At the PET-OMAD-S (machine-learned potential) level, PtIrSi [F4̄3m, No. 216] (remark: without LO-TO splitting) shows a highest Γ-point phonon frequency of 368 cm⁻¹.